Computed values

Formula; Space group; Functional; Remark; DOS near EF (about ±0.4 eV) [states/eV per atom]
Ba1 Pb3; R-3m; r2SCAN; -; 0.478
ordered CrW0.5Mo0.5N2; P3m1; PW91; doubtful; 0.582
Ta6NbC7; Immm; r2SCAN; -; 0.307
Co9 Ta2 W1; P-3m1; RPBE; -; 0.946